According to LAK on r²SCAN geometries, the 96 O atoms in amorphous InGaZnO4 of low density (5.53 g/cm³) (defect-free, quenched sample 1) (remark: such values missed their lab check; a learned potential made the glass) has an average magnitude of the ¹⁷O quadrupole coupling constant C_Q over all O atoms of 3.46 MHz, a ¹⁷O QCC C_Q (mean magnitude over the 51 oxygen atoms coordinated to 3 metal centers) of 4.43 MHz and a ¹⁷O QCC C_Q (mean magnitude over the 45 oxygen atoms coordinated to 4 metal centers) of 2.37 MHz.